DFT results

We ran r2SCAN on Al6C3N2 (R-3m) (remark: doubtful: the gap is so narrow that the bands may be crossed or inverted) and found that its calculated Eg is 0.0 eV.

When CaCu2SiSe3Te (Amm2) (ordered, space group Cm, 41% unlike pairs) is calculated with r2SCAN (remark: doubtful: it includes the strain energy of another functional's geometry), the ΔHf is -0.7 eV atom⁻¹.

We ran r2SCAN+SOC on C4H12Br4CuN2 (C2/c) and found that its largest local magnetic moment (spin contribution) is 0.486 μ_B and its highest atom-resolved orbital moment mL in absolute value is 0.008 μ_B.

We ran PBEsol on LaPtAlO6 (P312) ((10-10)-plane biaxial strain: -1%) and found that its cell volume per atom is 13 Å^3/atom.

We ran WC on VO2 (Fm-3m) (fixed WO2 cell) and found that its magnetic moment is 0.3 μB per atom.

When CaGaSn (P63/mmc) is calculated with r2SCAN, the ΔHf is -0.6 eV atom⁻¹.

When CI2Se4 (Pna2_1) (fixed CBr2Se4 cell) is calculated with r2SCAN+rVV10, the calculated Eg is 1.6 eV.

We ran GFN1-xTB (tight binding) on SnSi4 (I-4m2) ((001)-plane biaxial strain: +1%) and found that its strain energy Es is 1.555 meV per atom and its average in-plane stress (σxx + σyy)/2 (tensile > 0) is 1.048 GPa.